Crystal; Space group; System; Theory; Remark; Result
chalcopyrite GaCuSe2; -; at 3 GPa; DFT (PBE); -; relative change in volume ΔV/V_0 -4.409 %
CsRbSnF6; P3m1; -; DFT (LDA); doubtful; m_h* (harmonic average over directions) 1.775 m_e
PbSrPI; -; isolated sheet; PBE0@PBE; doubtful; IP 6.78 eV
GeC2O6; C222; -; DFT (PBE); doubtful; calculated lowest direct band-gap energy E_dir 3.803 eV